{"formula": "sublimation 1/2 Mg2(thd)2(dmamp)2(s) → MgC17H33NO3(g)", "case": "1 formula unit per primitive cell of the P-1 molecular crystal", "xc": "r²SCAN-D4//rev-vdW-DF2", "remark": "the same calculation in rev-vdW-DF2 missed its lab check on differences between like compounds", "molar enthalpy of sublimation at T = 298 K [kJ mol⁻¹]": 197.1}
{"formula": "solid Li2(diglyme)(hfac)2(H2O)", "case": "molecular crystal, P-1, Z = 2 (primitive cell), ordered model of the disordered structure", "xc": "r²SCAN-D4//rev-vdW-DF2", "remark": "the same calculation in rev-vdW-DF2 missed its lab check on differences between like compounds", "molar enthalpy of sublimation at T = 298 K [kJ mol⁻¹]": 163.3}